{"formula": "Mn2(BO3)F", "sg": "Pnma, no. 62", "xc": "r2SCAN+U", "C11 [GPa]": 220, "C12 [GPa]": 88.9, "C13 [GPa]": 92.4, "C22 [GPa]": 159, "C23 [GPa]": 71.3, "C33 [GPa]": 199}